- C10H18Br2N4S2Sn (P-1), +2.4% uniaxial strain along [010], other dimensions held: HSE06+D3(BJ) (remark: doubtful: the cells may differ in a second way, such as a distortion that only some of them made, so their differences needn't come from the stated change) calculated electronic band gap 4.6 eV